Calculated properties

r2SCAN shifted to the HSE06 gap predicts that tetragonal CaSnSi4O10 in No. 130 has a direct absorption onset at α = 1 μm⁻¹ of 4.79 eV, a calculated onset–gap separation (E_onset − E_gap) of 0.12 eV, a direct absorption onset at α = 10 μm⁻¹ of 5.29 eV, a direct-transition absorption coefficient α(589 nm) of 0.00 per μm and an ideal solar conversion efficiency of a 0.5 micron thick PV cell without phonon-assisted absorption of 0.0 %.
r2SCAN shifted to the HSE06 gap predicts that monoclinic Na2TbHoS4 in No. 10 (remark: 4f levels left out) has a direct absorption onset at α = 1 μm⁻¹ of 3.98 eV, a calculated onset–gap separation (E_onset − E_gap) of 0.79 eV, a direct absorption onset at α = 10 μm⁻¹ of 4.04 eV, a direct-transition absorption coefficient α(589 nm) of 0.00 per μm and an ideal solar conversion efficiency of a 0.5 micron thick PV cell without phonon-assisted absorption of 0.1 %.